Computed values

half-Heusler AsHfRh (110) surface, slab thickness = 10.6 Å / PET-MAD-S 1.6 (machine-learned potential) / surface energy σ: 1.90 J/m²
Ta6RhPt5 (space group Immm), (001) surface, 11.8 Å film / SCAN+rVV10 (remark: doubtful: it includes the strain energy of another functional's geometry) / surface energy σ: 3.18 J/m²